Computed values

WO2 in P42/mnm; r2SCAN+U; maximum local magnetic moment 1.01 Bohr magnetons; saturation magnetization 0.67 T; absolute spin polarisation at the Fermi level 100 %; FM stabilisation energy against the most favourable competing order 19 meV per magnetic atom
MgAl$_{8}$NO$_{13}$F$_{3}$ in P$\bar{1}$; r2SCAN+rVV10 (remark: the magnetic order is undecided); maximum local magnetic moment 0.10 Bohr magnetons; saturation magnetization 0.04 T; absolute spin polarisation at the Fermi level 59 %
Li$_{2}$VO$_{2}$F (lithium vanadium oxyfluoride) in P6$_{3}$/mmc; r2SCAN+U; maximum local magnetic moment 0.94 Bohr magnetons; saturation magnetization 0.00 T; FM stabilisation energy against the most favourable competing order -55 meV per magnetic atom
TiTaO4 in Cmmm; r2SCAN+U; maximum local magnetic moment 0.69 Bohr magnetons; saturation magnetization 0.00 T
Be6RuO8 in P-42m; DFT-r2SCAN; maximum local magnetic moment 1.01 Bohr magnetons; saturation magnetization 0.00 T; FM stabilisation energy against the most favourable competing order -4 meV per magnetic atom
Ti$_{2}$VO$_{4}$ in Fdd2; r2SCAN+U; maximum local magnetic moment 2.00 Bohr magnetons; saturation magnetization 0.16 T; FM stabilisation energy against the most favourable competing order 3 meV per magnetic atom
Nb6V3O11 in Cm; r2SCAN+U; maximum local magnetic moment 2.14 Bohr magnetons; saturation magnetization 0.00 T; FM stabilisation energy against the most favourable competing order -159 meV per magnetic atom
NaFe3(SO4)2(OH)6 in C2; r2SCAN+U; maximum local magnetic moment 4.04 Bohr magnetons; saturation magnetization 0.00 T; FM stabilisation energy against the most favourable competing order -76 meV per magnetic atom